First-principles data

Within r2SCAN meta-GGA, Mg4S2SeTe (Pm, #6) is found to have a density of 2.933 g/cm³, a mean distance to the nearest neighbour of 2.509 Å, a lattice constant a of 6.772 Å, a lattice constant b of 4.216 Å, a lattice constant c of 7.295 Å and a β of the conventional cell of 90.14 °. SrErAu2Ga2 (P-3m1, #164) was studied in DFT (PBEsol), where its density equals 9.832 g/cm³, its mean distance to the nearest neighbour equals 2.825 Å, its lattice constant a equals 4.545 Å, its lattice constant c equals 7.442 Å and its mean distance from the Er site to its 12 nearest neighbours equals 3.046 Å. Hf4AgGa (I422, #97) was studied in r2SCAN meta-GGA, where its density equals 12.30 g/cm³, its mean distance to the nearest neighbour equals 2.791 Å, its lattice constant a equals 6.851 Å, its lattice constant c equals 5.130 Å and its mean distance from the Ag site to its 10 nearest neighbours equals 2.836 Å. Ir2CdAl (P4/mmm) was studied in r2SCAN meta-GGA, where its density equals 14.53 g/cm³, its mean distance to the nearest neighbour equals 2.635 Å, its lattice constant a equals 3.018 Å, its lattice constant c equals 6.572 Å and its mean distance from the Cd site to its 8 nearest neighbours equals 2.825 Å. Ti3RuCN3 (Pmm2, #25) was studied in r2SCAN meta-GGA, where its density equals 6.352 g/cm³, its mean distance to the nearest neighbour equals 2.066 Å, its lattice constant a equals 3.049 Å, its lattice constant b equals 4.233 Å, its lattice constant c equals 6.051 Å and its mean distance from the Ru site to its 6 nearest neighbours equals 2.182 Å. Within HSE06 hybrid DFT, GaAlB2As2P2 (Pm, #6) is found to have a density of 4.041 g/cm³, a mean distance to the nearest neighbour of 2.119 Å, a lattice constant a of 6.235 Å, a lattice constant b of 3.602 Å, a lattice constant c of 6.391 Å and a β of the conventional cell of 109.1 °. Within DFT (PBEsol), CdYAl4 (Immm, #71) is found to have a density of 4.402 g/cm³, a mean distance to the nearest neighbour of 2.778 Å, a lattice constant a of 4.437 Å, a lattice constant b of 6.146 Å, a lattice constant c of 8.556 Å and a mean distance from the Cd site to its 14 nearest neighbours of 3.103 Å. Within r2SCAN meta-GGA, HfScCoNi (Amm2) is found to have a density of 8.970 g/cm³, a mean distance to the nearest neighbour of 2.593 Å, a lattice constant a of 4.247 Å, a lattice constant b of 3.188 Å, a lattice constant c of 9.328 Å and a mean distance from the Sc site to its 7 nearest neighbours of 2.665 Å. MgLa3N (Pm-3m, #221) was studied in r2SCAN meta-GGA, where its density equals 5.431 g/cm³, its mean distance to the nearest neighbour equals 2.805 Å, its lattice constant a equals 5.182 Å and its mean distance from the La site to its 2 nearest neighbours equals 2.591 Å. PbCdTe2 (P3m1) was studied in r²SCAN+rVV10, where its density equals 7.045 g/cm³, its mean distance to the nearest neighbour equals 2.934 Å, its lattice constant a equals 4.425 Å, its lattice constant c equals 15.98 Å and its mean distance from the Te site to its first shell of neighbours equals 3.024 Å. Within r2SCAN meta-GGA, HfNi2Si3 (P-4m2, #115) is found to have a density of 7.156 g/cm³, a mean distance to the nearest neighbour of 2.408 Å, a lattice constant a of 3.936 Å, a lattice constant c of 5.693 Å and a mean distance from the Hf site to its 4 nearest neighbours of 2.498 Å. Ta3NbW2Mo2 (Pmm2) was studied in r2SCAN meta-GGA, where its density equals 14.85 g/cm³, its mean distance to the nearest neighbour equals 2.786 Å, its lattice constant a equals 3.219 Å, its lattice constant b equals 6.439 Å, its lattice constant c equals 6.447 Å and its mean distance from the Mo site to its 8 nearest neighbours equals 2.785 Å. Within r2SCAN meta-GGA, SrCu2Al (P63/mmc, #194) is found to have a density of 4.742 g/cm³, a mean distance to the nearest neighbour of 2.617 Å, a lattice constant a of 4.266 Å, a lattice constant c of 10.74 Å and a mean distance from the Sr site to its 14 nearest neighbours of 3.453 Å. Within r2SCAN meta-GGA, MgLaScCd (F-43m, #216) (uniaxially strained by +2% along [100]) is found to have a density of 4.937 g/cm³, a mean distance to the nearest neighbour of 3.251 Å, a shortest distance from Cd to its first shell of neighbours of 3.245 Å, a longest distance from Cd to its first shell of neighbours of 3.300 Å and a mean transverse strain of -0.571 %. HfNbSi2CGe3 (Cm, #8) was studied in r2SCAN meta-GGA, where its density equals 6.828 g/cm³, its mean distance to the nearest neighbour equals 2.254 Å, its lattice constant a equals 13.41 Å, its lattice constant b equals 3.477 Å, its lattice constant c equals 6.399 Å and its β of the conventional cell equals 114.7 °. Within r2SCAN meta-GGA, Zr3Hf2AlC2 (P3m1, #156) is found to have a density of 7.984 g/cm³, a mean distance to the nearest neighbour of 2.491 Å, a lattice constant a of 3.278 Å, a lattice constant c of 15.23 Å and a mean distance from the Hf site to its 3 nearest neighbours of 2.279 Å.